DFT results

According to PBEsol on r²SCAN geometries, shear displacement of 1/2[1-10] across the (111) slip plane in cubic SiC (F-43m, cubic) (shuffle set, εxx = εyy = −2% with x and y in the slip plane) (remark: not checked against measurements) has a γus (normal relaxation only) of 3629 mJ/m². According to RPBE on r²SCAN geometries, shear displacement of 1/3[-12-10] across the (10-11) slip plane in hexagonal Zn (P6₃/mmc, hexagonal) (remark: not checked against measurements) has a γus (normal relaxation only) of 380 mJ/m². According to RPBE on r²SCAN geometries, slip by 1/2[1-10] on (111) in PtAl2 (Fm-3m) (between atomic planes 0.85 Å apart, between its closer planes) (remark: not checked against measurements) has a γus (normal relaxation only) of 1948 mJ/m². At the RPBE on r²SCAN geometries level, [001](110) slip in cubic RuAl (Pm-3m, cubic) (remark: not checked against measurements) shows a γus (normal relaxation only) of 1058 mJ/m².